crystal  space group  functional  result
DyTiGe  P4/nmm  DFT-r2SCAN  electrons per atom (filled shells, Dy 5d) 2.1; band centre from the Fermi level (filled shells, Dy 5d) -1.84 eV; electrons per atom (filled shells, Ti 3d) 2.9; band centre from the Fermi level (filled shells, Ti 3d) -1.32 eV; electrons per atom (filled shells, Ge 4s) 1.3; band centre from the Fermi level (filled shells, Ge 4s) -8.60 eV
MnNi4Zn7  P-1  DFT-r2SCAN  electrons per atom (filled shells, Mn 3d) 5.8; band centre from the Fermi level (filled shells, Mn 3d) -3.04 eV; electrons per atom (filled shells, Ni 3d) 9.1; band centre from the Fermi level (filled shells, Ni 3d) -1.65 eV; electrons per atom (filled shells, Zn 3d) 10; band centre from the Fermi level (filled shells, Zn 3d) -7.66 eV
C8H24La2O20P4  P-1  r²SCAN+rVV10  electrons per atom (filled shells, C 2p) 3.0; band centre from the valence band top (filled shells, C 2p) -4.33 eV; electrons per atom (filled shells, P 3p) 1.3; band centre from the valence band top (filled shells, P 3p) -5.55 eV; electrons per atom (filled shells, O 2p) 5.0; band centre from the valence band top (filled shells, O 2p) -3.54 eV
Nb3WSe8  Cm  r²SCAN+rVV10  electrons per atom (filled shells, Nb 4d) 4.1; electrons per atom (filled shells, W 5d) 4.9; band centre from the Fermi level (filled shells, W 5d) -2.80 eV; electrons per atom (filled shells, Se 4p) 4.3; band centre from the Fermi level (filled shells, Se 4p) -3.01 eV
NiPt9Al2  P4/mmm  DFT-r2SCAN  electrons per atom (filled shells, Ni 3d) 8.7; band centre from the Fermi level (filled shells, Ni 3d) -2.09 eV; electrons per atom (filled shells, Pt 5d) 8.9; band centre from the Fermi level (filled shells, Pt 5d) -3.64 eV; electrons per atom (filled shells, Al 3p) 2.1; band centre from the Fermi level (filled shells, Al 3p) -5.12 eV
ScCo6Sn6  P6/mmm  DFT-r2SCAN  electrons per atom (filled shells, Sc 3d) 2.1; band centre from the Fermi level (filled shells, Sc 3d) -2.18 eV; electrons per atom (filled shells, Co 3d) 7.9; band centre from the Fermi level (filled shells, Co 3d) -2.18 eV; electrons per atom (filled shells, Sn 5s) 1.4; band centre from the Fermi level (filled shells, Sn 5s) -8.09 eV
CaLaAu2Sb2  P63/mmc  r²SCAN+rVV10  electrons per atom (filled shells, La 5d) 2.2; band centre from the Fermi level (filled shells, La 5d) -2.68 eV; electrons per atom (filled shells, La 4f) 0.2; band centre from the Fermi level (filled shells, La 4f) -2.38 eV; electrons per atom (filled shells, Au 5d) 9.6; band centre from the Fermi level (filled shells, Au 5d) -4.96 eV
La5Au2Ga  I4/mcm  DFT-r2SCAN  electrons per atom (filled shells, Ga 4s) 1.2; band centre from the Fermi level (filled shells, Ga 4s) -5.73 eV; electrons per atom (filled shells, Ga 4p) 2.2; band centre from the Fermi level (filled shells, Ga 4p) -1.18 eV
Tl4GeSiSe6  P1  r²SCAN+rVV10  electrons per atom (filled shells, Si 3p) 2.3; electrons per atom (filled shells, Se 4p) 4.4; band centre from the valence band top (filled shells, Se 4p) -2.29 eV
LaO(OH)  P21/m  DFT-r2SCAN  electrons per atom (filled shells, La 5d) 1.1; band centre from the valence band top (filled shells, La 5d) -1.75 eV; electrons per atom (filled shells, La 4f) 0.2; band centre from the valence band top (filled shells, La 4f) -0.97 eV; electrons per atom (filled shells, O 2p) 4.8; band centre from the valence band top (filled shells, O 2p) -1.65 eV
Ca3Cu2Zn2As4  P-3m1  DFT-r2SCAN  electrons per atom (filled shells, As 4p) 4.8; band centre from the valence band top (filled shells, As 4p) -3.51 eV
La2In5Ga  Amm2  DFT-r2SCAN  electrons per atom (filled shells, La 5d) 2.3; band centre from the Fermi level (filled shells, La 5d) -2.07 eV; electrons per atom (filled shells, La 4f) 0.1; band centre from the Fermi level (filled shells, La 4f) -1.20 eV; electrons per atom (filled shells, In 5s) 1.1; band centre from the Fermi level (filled shells, In 5s) -5.25 eV